compound & symmetry & case & theory & remark & result \\
\hline
diamond cubic Si & - & interstitial fluorine atom neighboring an interstitial oxygen atom (F_{i}–O_{i}), charge 0, spin 1/2, about Cs symmetry, nucleus: Si with 4 Si at 2.33 to 2.36 Å, 5.45 Å from the atom with the most spin & HSE06 hybrid DFT & this charge is never the stable one & net spin on the atom (in its Voronoi cell) 0.009 electrons; net s spin on the atom (in its PAW sphere) 0.002 electrons; net p spin on the atom (in its PAW sphere) 0.003 electrons \\
beta-Si3N4 & - & arsenic on the nitrogen site (AsN), charge -1, spin 1/2, on the N site with 3 Si at a mean 1.74 Å, about C1 symmetry, nucleus: Si with 3 N at 1.75 to 1.77 Å, 1 As at 2.25 Å and 1 Si at 2.44 Å, with the most spin & r2SCAN on HSE06 geometries & this charge is never the stable one & net spin on the atom (in its Voronoi cell) 0.329 electrons \\
monoclinic HfO2 & - & interstitial ruthenium atom (Ru_{i}), charge -1, spin 1/2, about C1 symmetry, nucleus: Hf with 7 O at 2.11 to 2.29 Å and 1 Ru at 2.72 Å, 2.72 Å from the atom with the most spin & PBEsol on HSE06 geometries & this charge is never the stable one & net spin on the atom (in its Voronoi cell) -0.008 electrons \\
4H-SiC & P63mc & nitrogen on the carbon site neighboring phosphorus on the carbon site (NC–PC), 4H polytype, charge +1, spin 1/2, on the hexagonal site of C and the hexagonal site of C, about C1 symmetry, nucleus: C with 4 Si at 1.87 to 1.89 Å, 3.26 Å from the atom with the most spin & DD-PBE0 on HSE06 geometries & sensitive to the k-mesh & net spin on the atom (in its Voronoi cell) 0.028 electrons \\
3C-GaP & - & gallium–phosphorus divacancy (VGa–VP), charge +2, spin 1, about Cs symmetry, nucleus: Ga with 4 P at 2.35 to 2.37 Å, 4.43 Å from the atom with the most spin, mean of 2 alike & DD-PBE0 on HSE06 geometries & - & net spin on the atom (in its Voronoi cell) 0.006 electrons \\
α-quartz SiO2 & P3221 & gallium on the silicon site (GaSi), charge +1, spin 1, about C1 symmetry, nucleus: Si with 4 O at 1.58 to 1.69 Å, 1.69 Å from the atom with the most spin, the higher in isotropic coupling's size of 2 such & DD-PBE0 on HSE06 geometries & HSE06, which gave the structure, may spread the hole too far & net spin on the atom (in its Voronoi cell) -0.013 electrons \\
rutile SnO2 & P42/mnm & vacancy of O, charge +1, spin 1/2, about C2v symmetry, nucleus: Sn with 5 O at 1.98 to 2.04 Å, 3.98 Å from the atom with the most spin & PBEsol on HSE06 geometries & - & net spin on the atom (in its Voronoi cell) 0.076 electrons \\
ordered Hf0.5Zr0.5O2 & Pc & fluorine on the oxygen site neighboring an oxygen monovacancy (FO–VO), polar orthorhombic phase, Hf and Zr in alternate (001) planes, charge 0, spin 1/2, on the O site with 2 Hf and 1 Zr at a mean 2.11 Å and the O site with 2 Hf and 2 Zr at a mean 2.19 Å, about C1 symmetry, nucleus: Zr with 6 O at 2.07 to 2.25 Å, with the most spin & PBEsol on HSE06 geometries & - & net spin on the atom (in its Voronoi cell) 0.200 electrons \\
zircon-type HfSiO4 & - & hafnium–oxygen divacancy (VHf–VO), charge -3, spin 1/2, about Cs symmetry, nucleus: Hf with 8 O at 2.11 to 2.26 Å, 3.65 Å from the atom with the most spin & r2SCAN on HSE06 geometries & - & net spin on the atom (in its Voronoi cell) 0.013 electrons \\
Si2N2O & Cmc21 & copper on the silicon site (CuSi), charge -2, spin 1/2, about C1 symmetry, nucleus: Si with 1 O at 1.57 Å and 3 N at 1.74 to 1.75 Å, 3.02 Å from the atom with the most spin & DD-PBE0 on HSE06 geometries & - & net spin on the atom (in its Voronoi cell) 0.004 electrons \\
monoclinic Ga2O3 & - & native oxygen interstitial neighboring a native oxygen interstitial (O_{i}–O_{i}), charge -1, spin 1/2, about Ci symmetry, nucleus: Ga with 5 O at 1.84 to 1.98 Å, 1.97 Å from the atom with the most spin, mean of 2 alike & r2SCAN on HSE06 geometries & this charge is never the stable one & net spin on the atom (in its Voronoi cell) -0.004 electrons \\
zinc-blende GaAs & F-43m & vacancy of Ga next to interstitial H, charge 0, spin 1, about Cs symmetry, nucleus: As with 3 Ga at 2.44 to 2.47 Å, 3.68 Å from the atom with the most spin & r2SCAN on HSE06 geometries & the ground state is unsure & net spin on the atom (in its Voronoi cell) 0.204 electrons \\